DFT results

Crystal, Space group, Method, Result
C11H8Br3HgN3O, "C2/m, No. 12", r2SCAN+rVV10 shifted to the HSE06 gap, refractive index at 589 nm (along b) 1.69; refractive index at 589 nm (at 7° from a) 2.10; refractive index at 589 nm (nearly perpendicular to the ab plane) 2.17
UInS4, "P2/m, No. 10", r2SCAN+rVV10 shifted to the HSE06 gap, refractive index at 589 nm (nearly perpendicular to the ab plane) 2.50; refractive index at 589 nm (at 8° from a) 2.86; refractive index at 589 nm (along b) 2.87